| Crystal | Symmetry | Case | Functional | Result |
|---|---|---|---|---|
| orthorhombic Ti₂Cu₂Rb₂PN₃ | Fmm2 | - | r2SCAN0 | calculated minimum direct energy gap 2.505 eV |
| tetragonal In₃Cd₂RhCe | P4̄m2 | - | PET-OMat-S (machine-learned potential) | volume per atom 23.9 Å^3/atom |
| Nb₂PdS₆ | - | 2D sheet | SCAN | work function φ 5.71 eV |
| rhombohedral ZnSiO₃ | R32 | (0001)-plane biaxial strain: +2% | PBEsol | ε⊥ (normal to the (0001) plane) -1.024 % |
| trigonal Mg₂Cd₄S₃Se₃ | P3m1 | - | MACE-MPA-0 (machine-learned potential) | bulk modulus B0 46 GPa |
| InGaSb2 | P3m1 | - | PBE+D3(BJ) | bulk modulus B0 44 GPa |
| orthorhombic AlGa₂InSb₄ | Pmm2 | (001)-plane biaxial strain: -1.6% | PET-OMAD-S (machine-learned potential) | strain energy 3.211 meV per atom; mean biaxial stress (tension positive) -1.071 GPa |
| tetragonal Al₂NiCo | P4/mmm | - | PBE | mean density of states in a window of roughly ±0.2 eV centred on EF 0.462 states/eV per atom; average electron speed at the Fermi level 4.890 10⁵ m/s; spin polarization near the Fermi level 19.39 %; maximum local spin moment 0.521 Bohr magnetons |